Al4SeS3 (Pm, No. 6) / PET-OMat-S (machine-learned potential) / volume: 24.5 Å³ per atom
Cr2Nb2C3Si (P3m1, No. 156) / PET-OMat-S (machine-learned potential) / shear modulus (Hill average): 111.3 GPa / Young's modulus (Hill average): 283.7 GPa / elastic constant C11: 338.6 GPa / elastic constant C12: 127.2 GPa / elastic constant C13: 156.4 GPa / elastic constant C33: 328.2 GPa
Ga2BN2Sb (P3m1, No. 156) / r2SCAN+rVV10 / density of states within about 0.2 eV of the Fermi level: 0.132 states/eV per atom
Pb2HfTiS6 (Pmm2, No. 25) / PBE / lattice constant a: 4.778 Å / lattice constant b: 9.491 Å / lattice constant c: 5.706 Å / density: 5.346 g/cm³ / mean distance to the nearest neighbour: 2.451 Å
ScPbPBr2 (P-6m2), at 3 GPa / TASK / calculated smallest direct gap: 1.543 eV
AgCuAl2 (P-6m2, No. 187), -0.5% biaxial strain in the (0001) plane / PBEsol (remark: without LO-TO splitting) / highest zone-center phonon frequency: 293 cm⁻¹
AuCuSn2 (P-6m2, No. 187) / PBEsol / formation energy: -0.15 eV per atom
Mg2CdZn3O6 (Cm, No. 8), +0.5% biaxial strain in the (001) plane / PBEsol / mean electron effective mass: 0.18 electron masses
KLiNb2Se4 (P-3m1, No. 164), +2% uniaxial strain along [11-20] / SevenNet-0 (machine-learned potential) / volume: 21.0 Å³ per atom
2H-AlN / r2SCAN / longitudinal speed of sound in a polycrystal: 10.92 km/s / transverse speed of sound in a polycrystal: 6.390 km/s / elastic Debye temperature: 966.9 K [experimental value: longitudinal speed of sound = 10.127 km/s (wurtzite), transverse speed of sound = 6280 m/s (ceramic), Debye temperature = 970 K (300 K)]
BaSrRu2O6 (Fm-3m, No. 225) / SevenNet-0 (machine-learned potential) / volume: 13.0 Å³ per atom
TiHf2NbO8 (Pmmm, No. 47) / AM05 (remark: doubtful) / density of states within about 0.4 eV of the Fermi level: 0.309 states/eV per atom